Simulation summary

DFT-PBEsol predicts that VWRhPt in Pmmm, no. 47 has a bulk resistivity at room temperature of 10 micro-ohm cm.
DFT-r2SCAN predicts that Ni₂CuAl₄ in I4/mmm, no. 139 has a bulk resistivity at room temperature of 8 micro-ohm cm.
DFT-r2SCAN predicts that HfZr₃CN₃ in Pmm2, no. 25 has a bulk resistivity at room temperature of 16 micro-ohm cm.
DFT-r2SCAN gives PtAl₃ in P3̄m1, no. 164 a bulk resistivity at room temperature of 10 micro-ohm cm.
DFT-PBEsol gives MoNb₄N₅ in P6̄m2, no. 187 a bulk resistivity at room temperature of 43 micro-ohm cm.
DFT-PBEsol predicts that CaNi2Si in P63/mmc has a bulk resistivity at room temperature of 11 micro-ohm cm.
DFT-PBEsol predicts that TaNb₄CN₄ in P3m1, no. 156 has a bulk resistivity at room temperature of 21 micro-ohm cm.
DFT-PBEsol predicts that zirconium monophosphide in R3m, no. 160 (remark: doubtful) has a bulk resistivity at room temperature of 31 micro-ohm cm.
DFT-r2SCAN predicts that Zr2In in P63/mmc has a bulk resistivity at room temperature of 59 micro-ohm cm.
DFT-PBEsol gives PdIn2 in Fm-3m a bulk resistivity at room temperature of 6 micro-ohm cm.
DFT-PBEsol predicts that BaCd₄La in F4̄3m, no. 216 has a bulk resistivity at room temperature of 43 micro-ohm cm.
DFT-r2SCAN predicts that W₂IrNi in Pmmm, no. 47 (in the unit cell of W₂IrPt) has a bulk resistivity at room temperature of 24 micro-ohm cm.
DFT-r2SCAN gives PtAu3 in P-6m2 a bulk resistivity at room temperature of 5 micro-ohm cm.
DFT-r2SCAN gives SrTiPt2Al in I-4m2 a bulk resistivity at room temperature of 80 micro-ohm cm.
DFT-PBEsol predicts that LaPdP in P6̄m2, no. 187 has a bulk resistivity at room temperature of 54 micro-ohm cm.
DFT-r2SCAN predicts that Mo₄ZnGaC₂ in P6̄m2, no. 187 has a bulk resistivity at room temperature of 26 micro-ohm cm.
DFT-r2SCAN predicts that NbCu in Cmcm, no. 63 has a bulk resistivity at room temperature of 29 micro-ohm cm.
DFT-PBEsol predicts that beta-ditantalum hydride has a bulk resistivity at room temperature of 11 micro-ohm cm.
DFT-r2SCAN gives MgScCu in P-62m (on the lattice of MgScRh) a bulk resistivity at room temperature of 36 micro-ohm cm.
DFT-r2SCAN gives Ge₃C in R3m, no. 160 (remark: doubtful) a bulk resistivity at room temperature of 61 micro-ohm cm.
DFT-r2SCAN predicts that TaIrNi in P6₃/mmc, no. 194 has a bulk resistivity at room temperature of 24 micro-ohm cm.
DFT-PBEsol predicts that HfNiCuIn in F4̄3m, no. 216 has a bulk resistivity at room temperature of 23 micro-ohm cm.
DFT-PBEsol gives BaPt3Ga4 in P4/mmm a bulk resistivity at room temperature of 25 micro-ohm cm.
DFT-PBEsol gives Zr₂Zn₂Sn in Cmmm, no. 65 a bulk resistivity at room temperature of 40 micro-ohm cm.